PBEsol on HSE06 geometries predicts that phosphorus on the indium site in cubic InP in F-43m (charge +1, spin 1/2, about C3v symmetry, nucleus: P with 4 P at 2.28 to 2.61 Å, part of the defect, 2.61 Å from the atom with the most spin) (remark: its structure isn't quite that of the measured centre; the isotropic part lacks core polarization; in a test radical the isotropic part was over 25% off the all-electron value) has a ³¹P isotropic hyperfine interaction a_iso of 2164 MHz and an axial hyperfine parameter b of phosphorus-31 (with A∥ = a + 2b) of 18.6 MHz.
LDA gives Mg-Ti co-doped wurtzite GaN with 16.7% Mg and 16.7% Ti on the cation sites ((0001) epitaxial film, +2% biaxial strain, alloy modeled by one Ga32Mg8Ti8N48 SQS) (remark: not checked against measurements) a lattice parameter a of 3.267 angstrom and a lattice constant c of 5.052 angstrom.
PBEsol + harmonic transition-state theory on rescaled r2SCAN geometries and vibrations predicts that fluorine interstitial migration in trigonal Ni-Al compound Ni2Al3 in P-3m1 (in the (001) plane, along the fastest axis) (remark: not checked against measurements; the barrier within one plane is at rougher settings; one saddle of the network is mostly a move of host atoms, with an assumed prefactor; one hop wasn't confirmed by a DFT saddle, so a barrier may be higher; reaching this path from the most stable site may cost more) has a log₁₀ D (D in m²/s) at 100 °C of -19.0, a log₁₀ D (D in m²/s) at 400 °C of -13.7, a log₁₀ D (D in m²/s) at 800 °C of -11.2, an effective activation energy of diffusivity, −k_B d(ln D)/d(1/T), at 400 °C of 0.89 eV and a log₁₀[D₀/(m² s⁻¹)] at 400 °C of -7.1.
r²SCAN predicts that magnesium diffusion by exchange with a vacancy in cubic zirconium nitride (ZrN) in Fm-3m (substitutional on the Zr site, paired with V_Zr) (remark: not checked against measurements; activation energies built on it missed their lab check) has an E_m (3D) of 4.14 eV and an E_saddle,max (solute hops) − E_min (solute–vacancy pair) of 2.32 eV.
HSE06-D3(BJ)//r2SCAN+rVV10 predicts that the reaction O-H* + InMe3 → O-InMe2* + CH4 (first ligand exchange) on dried amorphous SiO2, with strained, exposed Si and 1.4 free OH per nm² (1.45 nm² supercell) (remark: not checked against measurements; may bind too strongly, as part of the slab is held; one patch of a glass that a learned potential made) has a pre-reaction adsorption energy (negative = energetically favorable) of -0.91 eV.
ωB97M-V/SMD//B3LYP-D4 with no outer waters gives the [Sn(C6H4O2)(OH)4]²⁻ dianion in the aqueous phase (octahedral, singlet, ligand bound by 2 phenolic O; ligand, in any protonation state: catecholate) a WBO for the Sn–phenolic O bond of the ligand of 0.42, a minimum Sn–OH Wiberg bond order of 0.51 and a largest Sn–hydroxide Wiberg bond order of 0.53.
rev-vdW-DF2//r2SCAN+rVV10 predicts that the reaction PH3(g) → PH2* + H* (dissociative adsorption; PH2 goes to the In rest atom and H to the In adatom) at an adatom and the nearest rest atom (bare In and bare In) on InN(0001)-(2×2)-In_ad, clean surface (1.30 nm² surface cell) (remark: r2SCAN+rVV10 missed its lab check on barriers; its electronic state is in doubt; the surface has already gained unpaired spins) has a transition-state energy relative to the adsorbed state of 0.68 eV.
r²SCAN predicts that substitutional Si on Ir sites at the IrAl(110)/TaN(0001) interface (WC-type TaN, Ta-terminated) (substituting on the most open Ir site, one solute atom per 1.14 nm², matched at 9:16 surface cells, rotated by 5.9°, TaN strained by -0.4% and -4.2%) (remark: not checked against measurements; an idealized interface, with no sites tried inside the TaN) has an impurity segregation energy with respect to a substitutional lattice site in bulk IrAl (negative if bound) of -1.29 eV.
rev-vdW-DF2 on r2SCAN+rVV10 geometries predicts that one Kr atom in amorphous Ta2O5 network (site of lowest insertion energy in one supercell, nearest atom of the unperturbed glass 3.22 Å from its center, tightest contact Kr–O 3.25 Å) (remark: not checked against measurements; a learned potential made the glass) has a dissolution energy (referenced to the free gas, negative if favorable) of -0.28 eV.
DD-r2SCAN predicts that beryllium incorporated on the gallium sublattice paired with calcium incorporated on the gallium sublattice in β-Ga2O3 in C2/m (minimum-energy configuration at every charge state) (remark: not checked against measurements) has a relaxation volume ΔV_rel of the 0 charge state of 7.1 Å^3, a biaxial strain coefficient of the formation energy, (001) plane, tensile strain positive, charge state q = 0 of -183 meV/% and a ∂E_form/∂ε for [100] uniaxial loading with free lateral relaxation, tensile strain positive, charge 0 of -74 meV/%.
binary-encounter-Bethe (BEB) theory on Hartree-Fock orbitals with an ωB97M-V threshold gives gaseous dmae (name: 2-dimethylaminoethoxyl radical) (remark: not checked against measurements) a total electron-impact ionization cross section Q_ion(10 eV) of 0.202 Å², a total electron-impact ionization cross section Q_ion(12 eV) of 0.601 Å² and a total electron-impact ionization cross section Q_ion(15 eV) of 1.43 Å².
ωB97X-D3(BJ) gives gaseous BMe3(thf)⁺ (doublet, cation of: trimethyl(tetrahydrofuran)boron) a highest Hirshfeld spin density on any one methyl ligand of 0.73 and a Hirshfeld spin population on the tetrahydrofuran ligand of 0.05.